compound, space group, case, functional, result, experiment
In₆Te₁₁Se₄, "Cm, #8", -, "r2SCAN+rVV10 with the gap of HSE06, with independent particles", largest principal refractive index at 1550 nm 3.75, -
SmCuO₃, "Pnma, #62", -, r2SCAN+U, ΔHf -2.26 eV atom⁻¹, -
MgZr₂O₅, "Cmcm, #63", (001)-oriented surface, r2SCAN meta-GGA, surface energy per unit area 1.12 J/m², -
Ni₉O₁₀, "P1̄, #2", -, "r2SCAN+U with the gap of HSE06, with independent particles", optical constant k of the film at 365 nm 0.51; film n at 365 nm 2.36, -
IrV₃O₉, "C2/c, #15", -, r2SCAN+U, shear elastic modulus 27 GPa; modulus of elasticity 69 GPa, -
α-GeS, -, -, r2SCAN+rVV10, shear elastic modulus 24 GPa; modulus of elasticity 56 GPa, -
MgIn2Se2I2, R-3m, temperature: 300, r2SCAN+rVV10, "κ_lat along the highest-conductivity axis (T = 300 K, r2SCAN+rVV10) 6.5 W/m·K; isotopically pure average lattice thermal conductivity at 300 K (r2SCAN, BTE) 4.56 W/m·K; proportion of heat-carrying phonon scattering due to four-phonon interactions in an r2SCAN BTE calculation at 300 K 13.0 %; r2SCAN BTE mean free path Λ50 at 50% thermal conductivity accumulation at 300 K 31.3 nm; a-axis lattice thermal conductivity at 300 K (r2SCAN, phonon BTE) 6.48 W/m·K; phonon thermal conductivity along b at 300 K from r²SCAN Boltzmann transport calculations 6.48 W/m·K", -
InTaO₃, "Fd3̄m, #227", -, r2SCANh, total magnetic moment per atom 0.00 μB per atom, -
MoS₂, "P6₃/mmc, #194", -, HSE06+D3, ΔHf -0.97 eV atom⁻¹, "formation enthalpy -276.01 kJ/mol, or -0.95355 eV/atom (298 K)"
ZrTi3B8, P6/mmm, -, r2SCAN meta-GGA, ΔHf -1.09 eV atom⁻¹, -
Ti₄Rh₃, "R3̄, #148", -, r2SCAN meta-GGA, total magnetic moment per atom 0.00 μB per atom, -
P4O6Se, P21/c, (10-4) surface, r2SCAN+rVV10, surface energy per unit area 0.15 J/m², -